Calculated properties

α-cristobalite SiO₂(101) slab with single (Q3) silanols at a coverage of 4.9 nm⁻², Cl atom (in Cl3HHfLaO2; bonded to Hf and La) of the adsorbed product of the step La-O-H* + HfCl4 → La-O-HfCl3* + HCl (earlier: LaCp3 binds at O-H and loses Cp as CpH, then H2O replaces the grafted group's Cp with OH, releasing CpH (twice)), coverage 0.61 per nm²
functional: r2SCAN on r2SCAN+rVV10 geometries
remark: the product may have lower forms
Cl Bader charge (ground state): -0.69 e
QTAIM charge of Cl in the presence of the core hole, including the hole's charge: 0.06 e
ΔN_Bader of the adsorbate (core-hole state minus ground state, overestimates charge transfer): 0.13